First-principles data

1. Cu2BeSnS4 [I-42m], (001) surface: r2SCAN (remark: may be polar) surface formation energy 1.29 J m⁻²
2. triclinic Ag16PbMg7Ge8Se32(10-1) [P1, triclinic]: r2SCAN surface formation energy 0.38 J m⁻²
3. hexagonal SrBe3O4(0001) [P-62c, hexagonal]: r2SCAN surface formation energy 0.96 J m⁻²
4. tetragonal Ba2PdH4(101) [I4/mmm, tetragonal]: r²SCAN+rVV10 (remark: perhaps lowered by a distortion) surface formation energy 0.67 J m⁻²